| Crystal | Space group | System | Method | Remark | Result | experiment |
|---|---|---|---|---|---|---|
| Pd3In | Pm-3m, No. 221 | Mn on the In site, on 1 of 8 sublattice sites | r²SCAN | - | density of states within about 0.4 eV of the Fermi energy 0.722 states/eV per atom; spin polarization P close to the Fermi level 0.99 %; total spin moment m_s of the cell 4.474 μB; maximum local spin moment 4.303 μB | - |
| Sc2NbZn | P4/mmm, No. 123 | neutral Nb-on-Sc antisite defect, 32 atoms/cell | r²SCAN | - | density of states within about 0.4 eV of the Fermi energy 0.889 states/eV per atom | - |
| NiSi2 | Fm-3m | Ta substituting for Ni, 1 in 8 | AM05 | - | density of states within about 0.4 eV of the Fermi energy 0.370 states/eV per atom | - |
| HfZrTaSe6 | - | neutral Ta-on-Hf antisite defect in a sheet, 36 atoms/cell | BLYP | - | density of states within about 0.4 eV of the Fermi energy 0.377 states/eV per atom | - |
| TaNb2W4Mo | Pmmm, No. 47 | - | HSE06 | - | density of states within about 0.4 eV of the Fermi energy 0.435 states/eV per atom | - |
| Y4BSe2S | Cmmm, No. 65 | - | WC | - | density of states within about 0.4 eV of the Fermi energy 0.310 states/eV per atom | - |
| PtTiNb2S8 | P3m1 | neutral O interstitial, 36-atom cell | HSE06+D3(BJ) | - | density of states within about 0.4 eV of the Fermi energy 0.288 states/eV per atom | - |
| L12 TiAl3 | Pm-3m, No. 221 | Fe on the Ti site, on 1 of 8 sublattice sites | HSE06 | - | density of states within about 0.4 eV of the Fermi energy 0.410 states/eV per atom; spin polarization P close to the Fermi level -7.13 %; total spin moment m_s of the cell 4.209 μB; maximum local spin moment 3.026 μB | - |
| Co3Ni4Al7 | Pm, No. 6 | neutral Al vacancy (site 1 of 7), 28 atoms/cell | HSE06 | - | density of states within about 0.4 eV of the Fermi energy 0.334 states/eV per atom | - |
| Y2Cr3FeCo2C2 | Fmmm | - | PBEsol | not the ground state | density of states within about 0.4 eV of the Fermi energy 1.009 states/eV per atom; spin polarization P close to the Fermi level -14.74 %; VRH shear modulus G 82.56 GPa; polycrystalline Young's modulus (Hill) 213.6 GPa; frequency of the highest optical mode at Γ in the computed cell 636.9 1/cm; maximum local spin moment 1.251 μB | - |
| Pt2Sn3 | P63/mmc, No. 194 | Rh on the Pt site, x_Rh = 8.33% | vdW-DF-cx | doubtful | density of states within about 0.4 eV of the Fermi energy 0.333 states/eV per atom | - |
| YbAu4 | C2/m, No. 12 | In on the Au site, on 1 of 24 sublattice sites | HSE06 | doubtful | density of states within about 0.4 eV of the Fermi energy 0.372 states/eV per atom | - |
| MgYO4 | Cm, No. 8 | - | LAK | doubtful: the average over energy may be far from the value at the Fermi level itself, and can even change the other way | density of states within about 0.4 eV of the Fermi energy 0.676 states/eV per atom | - |
| Co6Ga2Al4ZnIn | C2/m | - | vdW-DF2 | - | density of states within about 0.4 eV of the Fermi energy 0.533 states/eV per atom; spin polarization P close to the Fermi level 8.89 %; maximum local spin moment 0.276 μB | - |
| Sr2Pt4NiGe3 | P-4m2, No. 115 | neutral Sr interstitial, 30 atoms/cell | PBEsol | - | density of states within about 0.4 eV of the Fermi energy 0.499 states/eV per atom | - |
| Zr3Ni4Si2 | P31m, No. 157 | neutral Ni vacancy (12-fold site), 27 atoms/cell | r²SCAN | - | density of states within about 0.4 eV of the Fermi energy 0.742 states/eV per atom | - |
| Ba2AuGa3Al4 | P-4m2, No. 115 | La on the Ba site, on 1 of 8 sublattice sites | HSE06 | - | density of states within about 0.4 eV of the Fermi energy 0.271 states/eV per atom | - |
| Ta | Im-3m | - | LDA | - | density of states within about 0.4 eV of the Fermi energy 1.317 states/eV per atom | - |
| ordered Y2Si0.5Ge0.5S | I-4m2, No. 119 | - | r2SCAN+SOC | - | density of states within about 0.4 eV of the Fermi energy 0.200 states/eV per atom | - |
| TaPd | P4/nmm, No. 129 | - | optB88-vdW | - | density of states within about 0.4 eV of the Fermi energy 0.638 states/eV per atom | - |
| UGeTe | I4/mmm, No. 139 | - | PBEsol | - | density of states within about 0.4 eV of the Fermi energy 2.098 states/eV per atom; spin polarization P close to the Fermi level 73.65 %; maximum local spin moment 1.644 μB | ordered moment 1.5 μB (UGeTe type, for U) |
| La9In3N2 | P-3m1, No. 164 | neutral La interstitial, 28 atoms/cell | r2SCAN+SOC | - | density of states within about 0.4 eV of the Fermi energy 0.840 states/eV per atom | - |
| rutile RuO2 | - | F on the O site, on 1 of 16 sublattice sites | r²SCAN | - | density of states within about 0.4 eV of the Fermi energy 0.575 states/eV per atom | - |
| MnFe8Pt3 | Cmmm, No. 65 | neutral Fe-on-Pt antisite defect (next to 10 Fe and 2 Mn), 24 atoms/cell | HSE06 | not the ground state | density of states within about 0.4 eV of the Fermi energy 0.349 states/eV per atom; spin polarization P close to the Fermi level -54.42 %; total spin moment m_s of the cell 61.93 μB; maximum local spin moment 3.925 μB | - |